First-principles data

## Mo2Ru3Co2 [P3m1], W substituting for Mo (site 2 of 4), 25% W
DFT-PBEsol results
remark: doubtful
net spin magnetic moment per cell: 4.137 Bohr magnetons

## TaPt2Se3Te3 [#8]
SOGGA results
density of states within about 0.2 eV of the Fermi energy: 0.498 states/eV per atom

## CdGa2GeO6 [C2/c], (001) surface, 10.5 Å film
r2SCAN+D3(BJ) results
ionization potential: 7.24 eV

## TaW6 [R-3]
BEEF-vdW results
density of states within about 0.2 eV of the Fermi energy: 0.375 states/eV per atom

## Mn23C6 [Fm-3m], Al substituting for Mn (3-fold site), 1 in 23
DFT-PBEsol results
remark: doubtful
density of states within about 0.4 eV of the Fermi energy: 1.056 states/eV per atom
spin polarization near EF: 5.30 %
net spin magnetic moment per cell: 9.163 Bohr magnetons
largest atomic spin magnetic moment: 1.891 Bohr magnetons

## A15 Ti3Pt, lead-on-titanium substitution (PbTi), substituted fraction x = 1/24
DFT-PBEsol results
density of states within about 0.4 eV of the Fermi energy: 1.136 states/eV per atom

## Hf2Pd2Au [Cmcm], (110) surface, 9.3 Å film
OFR2 results
density of states within about 0.2 eV of the Fermi energy: 0.632 states/eV per atom

## Ag3GaBi3S8 [R-3m], neutral Ga interstitial, 30-atom cell, from the pure elements
PET-MAD-S 1.6 (machine-learned potential) results
E_form: -1.09 eV

## NaAlP2Se6, As substituting for P in a sheet, 7.14% As
DFT-HSE06 results
calculated largest eigenvalue gap in the neighborhood of the Fermi level: 2.993 eV
calculated E_LUMO − E_HOMO: 2.993 eV

## Y5AuTe4, (001) slab, thickness ≈ 9 Å, indices referred to the ordered cell
DFT-PBEsol results
a-axis lattice constant: 9.544 angstrom
average distance from each atom to its closest neighbor: 2.916 angstrom
vertical distance between the top and bottom atoms: 6.487 angstrom

## ZrHgS2 [C2/c], (100) surface, 15.5 Å film
DFT (LDA) results
remark: doubtful: it includes the strain energy of another functional's geometry
surface energy σ: 0.32 J m-2

## wurtzite-kesterite Cu2ZnSiS4
DSH results
calculated largest eigenvalue gap in the neighborhood of the Fermi level: 3.663 eV
calculated E_LUMO − E_HOMO: 3.663 eV
measured: Cu2ZnSiS4 (α, orthorhombic): band gap = 3.25 eV